| formula | functional | remark | activation barrier from the adsorbed reactant [eV] |
|---|---|---|---|
| SiBr2I* dissociation into SiBrI* and Br* on the Si-terminated C49-TiSi2(021) surface (a < c < b) | r2SCAN+rVV10//rev-vdW-DF2 | the same calculation in rev-vdW-DF2 missed its lab check; the surface itself rearranges; a bond is so stretched that an adsorbate may be little more than its pieces; the barrier may be far too high, as the path may not begin at the reactant's lowest pose | 0.64 |
| the reaction CCHC(C)CHCCHC* → CCHC(C)CHC* + CHC* on Ru(10-11) | rev-vdW-DF2 | this method missed its lab check | 0.94 |